DFT results

HSE06 on r2SCAN geometries predicts that an In atom (bonded to 5 O; 3.27 Å from the defect) at an O vacancy holding two H (charge 0; as two H on metals; the missing O was bonded to 1 In and 2 Ga; nearest metals Ga at 2.0 Å, Ga at 2.1 Å, In at 2.4 Å, In at 2.9 Å and Ga at 3.6 Å) in amorphous indium-gallium oxide (2:1 In:Ga) (remark: such values missed their lab check, which had only other elements; a learned potential made the glass) has a quadrupole coupling C_Q of ¹¹⁵In of 216 MHz.